Simulation summary

compound, case, functional, remark, result
a-HfO2 between two W(110) contacts (6.2 extra O/nm²), Hf atom (bonded to 6 O at 2.03 to 2.37 Å and 1 H at 2.17 Å; bonded to the added H; 3.0 Å into the amorphous HfO2 from the electrode's outer plane) at H on O's site (1.3 Å outside the electrode's outer plane) in a stack, LAK ΔSCF on r2SCAN geometries, "atoms' shifts narrowly missed their lab check; one small model of the interface; the stack has a lower, rebuilt form; a final state screened by an electron from the metal, up to 1 eV under the poorly screened one; the oxide's binding energies are probably too high", "ΔBE (Hf 4f, Fermi-referenced solid minus vacuum-referenced HfF4 gas) -8.83 eV"
"orthorhombic Hf0.5Zr0.5O2 thin film between (111)-oriented TiN electrodes, with 5.6 additional oxygen atoms per square nanometer", Hf atom (bonded to 6 O at 1.91 to 2.25 Å and 1 Cl at 2.42 Å; bonded to the added Cl; 3.0 Å into the orthorhombic Hf0.5Zr0.5O2 from the electrode's outer plane that the polarization points towards) at Cl on O's site (1.5 Å into the orthorhombic Hf0.5Zr0.5O2 from the electrode's outer plane that the polarization points towards) in a stack, r2SCAN ΔSCF, "atoms' shifts narrowly missed their lab check; one small model of the interface; the oxide has a head-to-head domain wall; a final state screened by an electron from the metal, up to 1 eV under the poorly screened one; the oxide's binding energies are probably too high", "ΔBE (Hf 4f, Fermi-referenced solid minus vacuum-referenced HfF4 gas) -8.26 eV"
HfO2/SiO2 on strained Si0.75Ge0.25(001) lattice-matched in plane to Si, mean line of the regular Hf atoms inside the amorphous HfO2 in a stack, HSE06 ΔSCF, one small model of the interface; the alloy is an ordered stand-in, "Hf 4f core-level shift vs. HfF4 gas (solid BE from the Si0.75Ge0.25 VBM, gas BE from the vacuum level) -8.04 eV"
m-phase HfO2(001) contacted on both sides by Ti3AlC(001), Hf atom (bonded to 5 O at 1.95 to 2.43 Å; 4.1 Å from the defect's centre; 2.7 Å into the monoclinic HfO2(001) from the electrode's outer plane) at a Ti vacancy (in the electrode's outer plane) in a stack, LAK ΔSCF on r2SCAN geometries, "atoms' shifts narrowly missed their lab check; one small model of the interface; atoms move off their sites; the stack's own moments are left out; a final state screened by an electron from the metal, up to 1 eV under the poorly screened one; the oxide's binding energies are probably too high", "ΔBE (Hf 4f, Fermi-referenced solid minus vacuum-referenced HfF4 gas) -9.04 eV"